DFT results

We ran DD-r2SCAN on Fe on the Hf site in monoclinic hafnium oxide [P2₁/c, monoclinic] (spin magnetic moments of 5 and 4 μB in charge states -1 and -2, respectively) (remark: such barriers missed their lab check, and real ones can be far lower) and found that its Marcus capture barrier (electron capture at charge -1) is 0.55 eV.
We ran DD-r2SCAN on the Ni interstitial next to a Zn substitutional in diamond cubic silicon (spin magnetic moments of 2 and 1 μB in charge states 0 and -1, respectively) (remark: the spin is unsure; such barriers missed their lab check, and real ones can be far lower) and found that its Marcus capture barrier (electron capture at charge 0) is 0.34 eV and its Marcus capture barrier (hole capture at charge -1) is 1.11 eV.